A (210)-oriented surface of B2 IrAl was studied in r2SCAN, where its WF equals 4.59 eV. Within PBE, the (0001) surface of AcThN2 in R-3m is found to have a WF of 2.75 eV.